Calculated properties

We ran DFT-PBEsol on a two-dimensional (2D) nanosheet of ordered Ta0.5Nb0.5SSe and found that its work function is 5.7 eV.